Computed values

Calculations on rhombohedral Ge6SiSn3 [R3m] with DFT (LDA) yield a formation energy from the elements of 0.06 eV atom⁻¹.

Calculations on tetragonal Al4PSb3 [P-4m2] (sheared by +1.5% between the [001] and [110] axes) with DFT (PBEsol) yield an E_strained − E_unstrained of 0.744 meV atom⁻¹ and a shearing stress (τ) of 0.592 GPa.

With DFT (PBE), we obtain for monoclinic GeRu2Si [P21] (under uniaxial strain of +1.5% in the [010] direction) a volume of 14.0 A^3/atom.

With PET-OMat-S (machine-learned potential), we obtain for trigonal S4Se6Sn5 [P-3m1] (remark: doubtful: it includes the strain energy of another functional's geometry) a formation energy from the elements of -0.34 eV atom⁻¹.

With PET-MAD-S 1.6 (machine-learned potential), we obtain for trigonal BaSe2Zn [P3m1] (1 GPa) a volume of 32.4 A^3/atom.

Calculations on Co3Pt2Ni3 [P-4m2] (-1.6% biaxial strain in the (001) plane) with DFT (LDA) yield a volume of 11.2 A^3/atom.

With DFT (LDA), we obtain for MgZnF4 [Cmmm] a formation energy from the elements of -3.06 eV atom⁻¹.

With hybrid DFT (HSE06), we obtain for monoclinic AsBaClMn [Cm] (under biaxial strain of +3.6% in the (001) plane, other dimensions fixed) a calculated band gap of 1.99 eV.